{"formula": "InAl4GaN6 (indium aluminum gallium nitride)", "sg": "Cm", "xc": "LDA", "energy of mixing from InGa5N6 and InAl5N6 in the P31m structure [meV/atom]": -3.158}